Computed values

orthorhombic NbO4Ti(100) surface (space group Cmmm), 13.2 Å thick; PBE; mean density of states in a window of roughly ±0.2 eV centred on E_F: 0.468 states/eV per atom
FeTi, (110)-oriented film, about 12 Å thick, with chromium in place of the outermost iron; WC; mean density of states in a window of roughly ±0.2 eV centred on E_F: 0.805 states/eV per atom
hexagonal Mo2N3W(11-20) surface (space group P-6m2), 4.3 Å thick; PBE; mean density of states in a window of roughly ±0.2 eV centred on E_F: 0.640 states/eV per atom
trigonal titanium(IV) sulfide (space group P-3m1), nanosheet, 3-layer-thick film; LDA (remark: doubtful); mean density of states in a window of roughly ±0.2 eV centred on E_F: 0.181 states/eV per atom
rocksalt scandium mononitride(110) surface (space group Fm-3m), 7.9 Å thick; RPBE; mean density of states in a window of roughly ±0.2 eV centred on E_F: 0.115 states/eV per atom
copper; r2SCAN; mean density of states in a window of roughly ±0.2 eV centred on E_F: 0.280 states/eV per atom; mean magnitude of the group velocity on the Fermi surface: 11.59 10⁵ m/s
orthorhombic C3MoSi2(010) surface (space group Imm2), 19.2 Å thick; PBE; mean density of states in a window of roughly ±0.2 eV centred on E_F: 0.403 states/eV per atom
orthorhombic CoFe (space group Cmmm); LDA; mean density of states in a window of roughly ±0.2 eV centred on E_F: 1.118 states/eV per atom; mean magnitude of the group velocity on the Fermi surface: 3.174 10⁵ m/s; DOS spin polarization near E_F: -53.73 %; maximum local spin moment: 2.426 Bohr magnetons [experimental value: Fe0.5Co0.5 (alloy): ordered moment 2.9 μB (for Fe, neutron diffraction)]
niobium metal; PBE; mean density of states in a window of roughly ±0.2 eV centred on E_F: 1.548 states/eV per atom; mean magnitude of the group velocity on the Fermi surface: 5.514 10⁵ m/s
tetragonal FeMn(110) surface (space group P4/mmm), 5.1 Å thick; PBEsol (remark: doubtful); mean density of states in a window of roughly ±0.2 eV centred on E_F: 2.392 states/eV per atom
rhombohedral AgAl(11-20) surface (space group R-3m), 4.4 Å thick; PBE; mean density of states in a window of roughly ±0.2 eV centred on E_F: 0.648 states/eV per atom
cubic CaCd3(111) surface (space group Pm-3m), 10.5 Å thick; revPBE; mean density of states in a window of roughly ±0.2 eV centred on E_F: 0.661 states/eV per atom
orthorhombic GeIrPtSi(110) surface (space group Pmc21), 9.3 Å thick; PBEsol; mean density of states in a window of roughly ±0.2 eV centred on E_F: 0.454 states/eV per atom
AgCdLi2, (100)-oriented film, roughly 11 Å in thickness, a {110} face of the cubic parent, outermost silver substituted with gold; PBE (remark: doubtful); mean density of states in a window of roughly ±0.2 eV centred on E_F: 0.385 states/eV per atom
SrAg2 (space group Imma), (110) surface, 10.1 Å film; r2SCAN; mean density of states in a window of roughly ±0.2 eV centred on E_F: 0.410 states/eV per atom
WC-type NbN (space group P-6m2), (11-20) surface, 8.7 Å film; LDA; mean density of states in a window of roughly ±0.2 eV centred on E_F: 0.562 states/eV per atom
cubic nickel hydride(110) surface (space group Fm-3m), 6.5 Å thick; PBEsol; mean density of states in a window of roughly ±0.2 eV centred on E_F: 0.660 states/eV per atom
NiBNBi (space group P4/nmm); PBE+D3(BJ); mean density of states in a window of roughly ±0.2 eV centred on E_F: 0.228 states/eV per atom
monoclinic ordered Ga0.4Al0.6(010) surface (space group C2/m), 10.3 Å thick; PBEsol (remark: doubtful); mean density of states in a window of roughly ±0.2 eV centred on E_F: 0.488 states/eV per atom
RhSn (space group P213), (001) surface, 7.6 Å film; LDA; mean density of states in a window of roughly ±0.2 eV centred on E_F: 0.600 states/eV per atom
orthorhombic InSn (space group Cmme); PBEsol; mean density of states in a window of roughly ±0.2 eV centred on E_F: 0.468 states/eV per atom; mean magnitude of the group velocity on the Fermi surface: 10.12 10⁵ m/s
bcc iron(001) surface (space group Im-3m), 8.4 Å thick; optB88-vdW; mean density of states in a window of roughly ±0.2 eV centred on E_F: 1.484 states/eV per atom; DOS spin polarization near E_F: -23.86 %; maximum local spin moment: 2.849 Bohr magnetons
monoclinic NbO4W (space group Cm), nanosheet, layer number N = 1; PBE+D3(BJ); mean density of states in a window of roughly ±0.2 eV centred on E_F: 0.337 states/eV per atom
Ru3Rh (space group Pmmn), (010) surface, 8.6 Å film; PBE; mean density of states in a window of roughly ±0.2 eV centred on E_F: 1.334 states/eV per atom
HfZrSe2Te2 (space group P2/m), sheet, 1 layer; PBE+D3(BJ) (remark: doubtful); mean density of states in a window of roughly ±0.2 eV centred on E_F: 0.185 states/eV per atom
AlB2-type lutetium disilicide(11-20) surface, 6.1 Å thick; PBEsol; mean density of states in a window of roughly ±0.2 eV centred on E_F: 0.366 states/eV per atom
tetragonal GaSiTh(100) surface (space group I-4m2), 6.2 Å thick; r2SCAN; mean density of states in a window of roughly ±0.2 eV centred on E_F: 0.519 states/eV per atom
rhombohedral ordered GaP0.5Sb0.5 (space group R3m); PBE; mean density of states in a window of roughly ±0.2 eV centred on E_F: 0.048 states/eV per atom
trigonal Ag2Au(0001) surface (space group P-3m1), 21.7 Å thick; PBEsol; mean density of states in a window of roughly ±0.2 eV centred on E_F: 0.300 states/eV per atom
Mo2SiGe, (100) film, about 10 Å thick, with Nb for the outermost Mo; r2SCAN; mean density of states in a window of roughly ±0.2 eV centred on E_F: 0.587 states/eV per atom
monoclinic ordered Hf0.5Ti0.5GeSi(100) surface (space group C2), 8.7 Å thick; PBEsol (remark: doubtful); mean density of states in a window of roughly ±0.2 eV centred on E_F: 0.463 states/eV per atom
CoPtSi2, (010)-oriented film, thickness ≈ 12 Å, indices referred to the ordered cell, Ir substituted for the outermost Pt; PBEsol; mean density of states in a window of roughly ±0.2 eV centred on E_F: 0.347 states/eV per atom